We ran DFT-r2SCAN on Sn2O(PO4)2 (Pnma) and found that its O 2p electron count per atom (filled states) is 5.0 and its O 2p-band center vs. VBM (occupied states) is -2.88 eV.

We ran DFT-r2SCAN on TiNbGaAl (Pmmm) and found that its Ti 3d electron count per atom (filled states) is 2.9, its EF-referenced center of mass of the occupied Ti 3d partial DOS is -1.65 eV, its Nb 4d electron count per atom (filled states) is 4.5, its EF-referenced center of mass of the occupied Nb 4d partial DOS is -2.17 eV, its Ga 4s electron count per atom (filled states) is 1.0 and its EF-referenced center of mass of the occupied Ga 4s partial DOS is -7.31 eV.

We ran DFT-r2SCAN on Sc6NiGe2 (P-62m) and found that its Sc 3d electron count per atom (filled states) is 1.8, its EF-referenced center of mass of the occupied Sc 3d partial DOS is -1.41 eV, its Ni 3d electron count per atom (filled states) is 8.8, its EF-referenced center of mass of the occupied Ni 3d partial DOS is -2.15 eV, its Ge 4s electron count per atom (filled states) is 1.5 and its EF-referenced center of mass of the occupied Ge 4s partial DOS is -8.49 eV.

We ran DFT-r2SCAN on Ni12GaSi3 (P4/mmm) and found that its Si 3p electron count per atom (filled states) is 3.0 and its EF-referenced center of mass of the occupied Si 3p partial DOS is -5.11 eV.

We ran r²SCAN+rVV10 on Ba3FeS5 (Pnma) and found that its Ba 5p electron count per atom (filled states) is 6.0, its EF-referenced center of mass of the occupied Ba 5p partial DOS is -12.25 eV, its Fe 3d electron count per atom (filled states) is 6.3, its EF-referenced center of mass of the occupied Fe 3d partial DOS is -3.90 eV, its S 3p electron count per atom (filled states) is 5.1 and its EF-referenced center of mass of the occupied S 3p partial DOS is -2.04 eV.

We ran DFT-r2SCAN on Ca3Pd4In7 (C2/m) and found that its Pd 4d electron count per atom (filled states) is 9.4, its EF-referenced center of mass of the occupied Pd 4d partial DOS is -3.12 eV, its In 5s electron count per atom (filled states) is 1.2, its EF-referenced center of mass of the occupied In 5s partial DOS is -5.66 eV, its In 5p electron count per atom (filled states) is 2.3 and its EF-referenced center of mass of the occupied In 5p partial DOS is -2.81 eV.

When Ba6BiI5 (C2/m) is calculated with r²SCAN+rVV10, the Ba 5p electron count per atom (filled states) is 6.0, the EF-referenced center of mass of the occupied Ba 5p partial DOS is -15.17 eV, the Bi 6s electron count per atom (filled states) is 1.8, the EF-referenced center of mass of the occupied Bi 6s partial DOS is -10.65 eV, the Bi 6p electron count per atom (filled states) is 4.9 and the EF-referenced center of mass of the occupied Bi 6p partial DOS is -2.20 eV.

When YbCu2 (P6_3/mmc) is calculated with DFT-r2SCAN, the Yb 5d electron count per atom (filled states) is 2.2, the EF-referenced center of mass of the occupied Yb 5d partial DOS is -2.74 eV, the Yb 4f electron count per atom (filled states) is 13.7, the EF-referenced center of mass of the occupied Yb 4f partial DOS is -0.41 eV, the Cu 3d electron count per atom (filled states) is 9.7 and the EF-referenced center of mass of the occupied Cu 3d partial DOS is -3.15 eV.

When Ag(AsF6)F (Pnma) is calculated with DFT-r2SCAN, the Ag 4d electron count per atom (filled states) is 9.3, the Ag 4d-band center vs. VBM (occupied states) is -1.81 eV, the As 4s electron count per atom (filled states) is 0.6, the As 4s-band center vs. VBM (occupied states) is -9.59 eV, the As 4p electron count per atom (filled states) is 0.9 and the As 4p-band center vs. VBM (occupied states) is -5.84 eV.

We ran DFT-r2SCAN on YSc9Zr2 (P4/mmm) and found that its Y 4d electron count per atom (filled states) is 2.3, its EF-referenced center of mass of the occupied Y 4d partial DOS is -1.10 eV, its Sc 3d electron count per atom (filled states) is 1.8, its EF-referenced center of mass of the occupied Sc 3d partial DOS is -0.97 eV, its Zr 4d electron count per atom (filled states) is 3.3 and its EF-referenced center of mass of the occupied Zr 4d partial DOS is -0.99 eV.

We ran DFT-r2SCAN on CaNiAsN (P4/nmm) and found that its Ni 3d electron count per atom (filled states) is 8.9, its EF-referenced center of mass of the occupied Ni 3d partial DOS is -2.64 eV, its As 4s electron count per atom (filled states) is 1.5, its EF-referenced center of mass of the occupied As 4s partial DOS is -12.57 eV, its As 4p electron count per atom (filled states) is 3.4 and its EF-referenced center of mass of the occupied As 4p partial DOS is -4.99 eV.

We ran r²SCAN+rVV10 on HgBeTe2 (Pna2_1) and found that its Hg 5d electron count per atom (filled states) is 10, its Hg 5d-band center vs. VBM (occupied states) is -6.97 eV, its Te 5s electron count per atom (filled states) is 1.6, its Te 5s-band center vs. VBM (occupied states) is -11.36 eV, its Te 5p electron count per atom (filled states) is 4.5 and its Te 5p-band center vs. VBM (occupied states) is -2.62 eV.

We ran DFT-r2SCAN on Sc3RhCu2 (P-3m1) and found that its Sc 3d electron count per atom (filled states) is 1.9, its EF-referenced center of mass of the occupied Sc 3d partial DOS is -2.15 eV, its Rh 4d electron count per atom (filled states) is 8.4, its EF-referenced center of mass of the occupied Rh 4d partial DOS is -2.82 eV, its Cu 3d electron count per atom (filled states) is 9.7 and its EF-referenced center of mass of the occupied Cu 3d partial DOS is -3.39 eV.

When Y2HgS4 (Fd-3m) is calculated with r²SCAN+rVV10, the Y 4d electron count per atom (filled states) is 1.7, the Hg 5d electron count per atom (filled states) is 9.9, the Hg 5d-band center vs. VBM (occupied states) is -6.03 eV, the S 3p electron count per atom (filled states) is 4.8 and the S 3p-band center vs. VBM (occupied states) is -1.75 eV.

When K2Li2ZrO4 (C2/m) is calculated with DFT-r2SCAN, the K 3p electron count per atom (filled states) is 6.0, the K 3p-band center vs. VBM (occupied states) is -12.57 eV, the Zr 4d electron count per atom (filled states) is 1.8, the Zr 4d-band center vs. VBM (occupied states) is -2.45 eV, the O 2p electron count per atom (filled states) is 5.2 and the O 2p-band center vs. VBM (occupied states) is -1.35 eV.

When Yb2P2O7 (C2/m) is calculated with DFT-r2SCAN, the Yb 5d electron count per atom (filled states) is 0.8, the Yb 5d-band center vs. VBM (occupied states) is -8.38 eV, the Yb 4f electron count per atom (filled states) is 13.9, the Yb 4f-band center vs. VBM (occupied states) is -0.10 eV, the P 3p electron count per atom (filled states) is 0.9 and the P 3p-band center vs. VBM (occupied states) is -10.23 eV.

We ran DFT-r2SCAN on Ba4Sn3O10 (Cmce) and found that its O 2p electron count per atom (filled states) is 5.2 and its O 2p-band center vs. VBM (occupied states) is -1.46 eV.

We ran r²SCAN+U on Ce3AmV4O16 (P-4m2) and found that its Am 5f electron count per atom (filled states) is 6.2, its EF-referenced center of mass of the occupied Am 5f partial DOS is -1.00 eV, its V 3d electron count per atom (filled states) is 2.9, its EF-referenced center of mass of the occupied V 3d partial DOS is -5.69 eV, its O 2p electron count per atom (filled states) is 4.7 and its EF-referenced center of mass of the occupied O 2p partial DOS is -4.68 eV.

When KAsOF4 (P2_1/c) is calculated with DFT-r2SCAN, the K 3p electron count per atom (filled states) is 6.0, the K 3p-band center vs. VBM (occupied states) is -10.04 eV, the As 4s electron count per atom (filled states) is 0.6, the As 4s-band center vs. VBM (occupied states) is -9.40 eV, the As 4p electron count per atom (filled states) is 1.0 and the As 4p-band center vs. VBM (occupied states) is -5.45 eV.

We ran DFT-r2SCAN on BaIn2Al2 (I4/mmm) and found that its Ba 5p electron count per atom (filled states) is 5.9, its EF-referenced center of mass of the occupied Ba 5p partial DOS is -13.96 eV, its In 5s electron count per atom (filled states) is 1.1, its EF-referenced center of mass of the occupied In 5s partial DOS is -5.66 eV, its In 5p electron count per atom (filled states) is 2.2 and its EF-referenced center of mass of the occupied In 5p partial DOS is -3.06 eV.

When MoCl4 (P-31m) is calculated with r²SCAN+U+rVV10, the Mo 4d electron count per atom (filled states) is 4.4, the Cl 3p electron count per atom (filled states) is 5.3 and the Cl 3p-band center vs. VBM (occupied states) is -2.61 eV.

When SrLaO2Br (Cmcm) is calculated with DFT-r2SCAN, the La 5d electron count per atom (filled states) is 1.3, the La 5d-band center vs. VBM (occupied states) is -1.63 eV, the La 4f electron count per atom (filled states) is 0.2, the La 4f-band center vs. VBM (occupied states) is -0.80 eV, the O 2p electron count per atom (filled states) is 4.9 and the O 2p-band center vs. VBM (occupied states) is -1.01 eV.

We ran r²SCAN+U on GdNiO3 (R-3c) and found that its O 2p electron count per atom (filled states) is 4.9 and its EF-referenced center of mass of the occupied O 2p partial DOS is -3.25 eV.

We ran r²SCAN+rVV10 on C11H17Br2InN4OS (P-1) and found that its N 2p electron count per atom (filled states) is 3.3, its N 2p-band center vs. VBM (occupied states) is -4.90 eV, its H 1s electron count per atom (filled states) is 0.6, its H 1s-band center vs. VBM (occupied states) is -5.72 eV, its In 5s electron count per atom (filled states) is 0.8 and its In 5s-band center vs. VBM (occupied states) is -6.32 eV.

When ScHf3Zn8 (P3m1) is calculated with DFT-r2SCAN, the Sc 3d electron count per atom (filled states) is 2.2, the EF-referenced center of mass of the occupied Sc 3d partial DOS is -1.38 eV, the Hf 5d electron count per atom (filled states) is 3.6, the EF-referenced center of mass of the occupied Hf 5d partial DOS is -1.77 eV, the Zn 3d electron count per atom (filled states) is 9.9 and the EF-referenced center of mass of the occupied Zn 3d partial DOS is -7.42 eV.

When AgBi2GeTe4 (P2/m) is calculated with r²SCAN+rVV10, the Ge 4s electron count per atom (filled states) is 1.8, the EF-referenced center of mass of the occupied Ge 4s partial DOS is -7.96 eV, the Ge 4p electron count per atom (filled states) is 2.3, the Te 5s electron count per atom (filled states) is 1.8, the EF-referenced center of mass of the occupied Te 5s partial DOS is -11.85 eV and the Te 5p electron count per atom (filled states) is 4.3.

When Hg3Se2Cl2 (I213) is calculated with r²SCAN+rVV10, the Hg 5d electron count per atom (filled states) is 9.9, the Hg 5d-band center vs. VBM (occupied states) is -5.57 eV, the Se 4p electron count per atom (filled states) is 4.7, the Se 4p-band center vs. VBM (occupied states) is -1.91 eV, the Cl 3p electron count per atom (filled states) is 5.7 and the Cl 3p-band center vs. VBM (occupied states) is -1.51 eV.

When Ca2LaN (P4/nmm) is calculated with r²SCAN+rVV10, the La 5d electron count per atom (filled states) is 1.7, the EF-referenced center of mass of the occupied La 5d partial DOS is -2.30 eV, the La 4f electron count per atom (filled states) is 0.2, the EF-referenced center of mass of the occupied La 4f partial DOS is -2.30 eV, the N 2p electron count per atom (filled states) is 4.1 and the EF-referenced center of mass of the occupied N 2p partial DOS is -2.63 eV.

When LiIn (Fd-3m) is calculated with DFT-r2SCAN, the In 5s electron count per atom (filled states) is 1.1, the EF-referenced center of mass of the occupied In 5s partial DOS is -6.75 eV, the In 5p electron count per atom (filled states) is 2.6 and the EF-referenced center of mass of the occupied In 5p partial DOS is -3.40 eV.

We ran DFT-r2SCAN on V4ZnC2S (P-6m2) and found that its S 3p electron count per atom (filled states) is 4.5 and its EF-referenced center of mass of the occupied S 3p partial DOS is -6.10 eV.

When ordered IrSn0.5Ge0.5 (P2_1/c) is calculated with DFT-r2SCAN, the Ir 5d electron count per atom (filled states) is 8.1, the EF-referenced center of mass of the occupied Ir 5d partial DOS is -2.82 eV, the Sn 5s electron count per atom (filled states) is 1.4, the EF-referenced center of mass of the occupied Sn 5s partial DOS is -7.90 eV, the Sn 5p electron count per atom (filled states) is 2.5 and the EF-referenced center of mass of the occupied Sn 5p partial DOS is -3.86 eV.

We ran DFT-r2SCAN on Fe2Rh5Ir2 (P-1) and found that its Fe 3d electron count per atom (filled states) is 6.5, its EF-referenced center of mass of the occupied Fe 3d partial DOS is -3.52 eV, its Rh 4d electron count per atom (filled states) is 8.2, its EF-referenced center of mass of the occupied Rh 4d partial DOS is -3.07 eV, its Ir 5d electron count per atom (filled states) is 7.9 and its EF-referenced center of mass of the occupied Ir 5d partial DOS is -3.64 eV.